Computed values

N8Si5Zr (Pm, monoclinic) by PET-OMat-S (machine-learned potential) (remark: without LO-TO splitting) → top zone-centre optical mode 1069 cm^-1
cubic Laves phase Pt2Y by DFT-PBE → density of states within about 0.2 eV of the Fermi energy 0.583 states/eV per atom
BIn2P3 (P3m1, trigonal) by MS2 → calculated direct gap E_g,dir 0.186 eV
Co2Fe3Mn (P4/mmm, tetragonal) by revPBE (remark: doubtful: it includes the strain energy of another functional's geometry) → E_form -0.01 eV per atom
CuPt-ordered InP0.5As0.5 by DFT-PBE → V/N 27.8 Å^3/atom
ordered Zr0.25Ti0.75N (R-3m, rhombohedral), biaxially strained by +1.5% in the (0001) plane by DFT-PBE → lattice constant a 3.115 Å, unit cell dimension c 29.74 Å, density 5.799 g/cc, average nearest-neighbor distance ⟨d_NN⟩ 2.172 Å, minimum first-shell coordination distance d_min of Ti 2.159 Å, maximum distance from Ti to its first-shell neighbors 2.160 Å
zinc blende AlAs, biaxially strained by -3% in the (001) plane by GW (G0W0@LDA) → calculated direct gap E_g,dir 2.725 eV; vs experiment: unstrained AlAs (F-43m): smallest direct gap = 3.0 eV (300 K)
CuAu-ordered Ga2AsSb (P-4m2), on the lattice of Ga2PSb by DFT-PBE → average nearest-neighbor distance ⟨d_NN⟩ 2.510 Å, average As-site bond length (4 nearest neighbors) 2.480 Å
CoPt3Si8 (Pmmm, orthorhombic) by DFT-PBEsol → density 8.024 g/cc, average nearest-neighbor distance ⟨d_NN⟩ 2.378 Å, lattice constant a 3.937 Å, lattice parameter b 5.740 Å, unit cell dimension c 7.957 Å, average Pt-site bond length (8 nearest neighbors) 2.486 Å
SbB3N4 (Pmm2) by MACE-MPA-0 (machine-learned potential) (remark: doubtful: it includes the strain energy of another functional's geometry) → E_form -0.12 eV per atom
GeO8SiSnTi (Imm2, orthorhombic) by DFT-PBEsol → electron effective mass 1.41 mₑ
In2GaAlO6 (R3), +1% biaxial strain in the (0001) plane by RPBE → directionally averaged hole effective mass (harmonic mean) 1.984 mₑ, energy relative to the unstrained structure 2.362 meV per atom, average in-plane stress (tensile positive) 3.503 GPa